Calculated properties

Calculations on ordered ZnSn<sub>0.5</sub>Ge<sub>0.5</sub>O<sub>3</sub> (R3, #146) with DFT (r2SCAN) yield a calculated minimum direct band gap of 2.188 eV.

Calculations on the tin zinc telluride SnZnTe<sub>2</sub> (P-6m2, #187) with HSE06@PBE (remark: doubtful) yield a calculated bandgap of 0.79 eV.

Calculations on ordered CdS<sub>0.5</sub>Se<sub>0.5</sub> (P3m1, #156) (+0.75% uniaxial strain along [0001]) with DFT-PBE yield an average transverse strain of -0.227 %.

Calculations on BaPbN<sub>2</sub>C<sub>2</sub>S<sub>2</sub>Cl<sub>2</sub> (Pm, #6) (-2.4% uniaxial strain along [010], other dimensions held) with DFT-PBEsol yield a mean nearest-neighbour distance of 1.949 Å, a shortest S–neighbor distance in the first coordination shell of 1.620 Å and a first-shell S bond distance (max.) of 1.623 Å.